At the DD-PBE0 on HSE06 geometries level, tantalum replacing hafnium neighboring sulfur replacing oxygen (TaHf–SO) in monoclinic HfO₂ (P2₁/c, #14) (charge state 0, total spin 1/2, O site with CN = 3 (avg. O–Hf 2.08 Å), point group ≈ C1) shows a net spin on all the Hf atoms of 0.08 electrons, a net spin on all the O atoms of 0.23 electrons, a net spin on all the S atoms of 0.03 electrons and a net spin on all the Ta atoms of 0.66 electrons.